Computed values

Task: estimate the PBE result for Fe$_2$Co$_2$PdNi$_3$ (space group Pmm2) (+3% biaxial strain in the (001) plane, other dimensions held).
Answer: N(E) within ~0.2 eV of E$_F$ 0.761 states/eV per atom, spin polarisation near the Fermi level -60.28 % and maximum local spin moment 3.014 Bohr magnetons

Task: estimate the PBE result for TiPtTe$_4$ (space group P2/m) (at 4 GPa).
Answer: N(E) within ~0.2 eV of E$_F$ 0.581 states/eV per atom and maximum local spin moment 0.000 Bohr magnetons

Task: estimate the revTPSS result for MnFePdNi (space group P4mm).
Answer: N(E) within ~0.2 eV of E$_F$ 0.635 states/eV per atom, ⟨v$_F$⟩ 3.842 10⁵ m/s, spin polarisation near the Fermi level -52.97 % and maximum local spin moment 3.617 Bohr magnetons

Q: What does PBE give for ordered Zr$_{0.5}$Ti$_{0.5}$N (space group P4/mmm) (-2.4% biaxial strain in the (001) plane, other dimensions held)?
A: The N(E) within ~0.2 eV of E$_F$ is 0.402 states/eV per atom, the ⟨v$_F$⟩ is 7.460 10⁵ m/s, the strain energy E$_s$ is 28.64 meV atom⁻¹ and the average in-plane stress (tensile positive) is -18.51 GPa.

Q: What does LDA give for NiAl$_3$ (space group R$\bar{3}$m) (+1.5% biaxial strain in the (0001) plane)?
A: The N(E) within ~0.2 eV of E$_F$ is 0.301 states/eV per atom and the average in-plane stress (tensile positive) is 2.384 GPa.

Task: estimate the MS2 result for WZrS$_3$Se (space group P3m1) (at 6 GPa).
Answer: N(E) within ~0.2 eV of E$_F$ 0.262 states/eV per atom

Q: What does rev-vdW-DF2 give for ordered Si$_{2.5}$Sn$_{0.5}$C$_2$ (space group R3m)?
A: The N(E) within ~0.2 eV of E$_F$ is 0.198 states/eV per atom.

Q: What does PBE+D3 give for Sb (space group Pm-3m) (remark: doubtful)?
A: The N(E) within ~0.2 eV of E$_F$ is 0.509 states/eV per atom.